DFT results

DFT-PBE run on HLi4N in #88, C dopant on a N site, substituted fraction x = 1/10 finished: total spin moment m_s of the cell = 1 μB, maximum atom-resolved spin moment = 0.327 μB